When an O atom (bonded to 1 Ga and 3 Zn; 2.79 Å from the defect) at interstitial H (charge -1; as H on metal; nearest metals In at 1.8 Å, Zn at 2.0 Å, Ga at 2.9 Å, Ga at 3.0 Å and Ga at 3.2 Å) in amorphous InGaZnO4 is calculated with DFT-r2SCAN (remark: such values missed their lab check; a learned potential made the glass; usually not the lowest form at this charge; includes a lasting rearrangement of the glass), the electric quadrupole coupling constant C_Q of the O-17 nucleus is -2.98 MHz and the quadrupolar asymmetry is 0.59.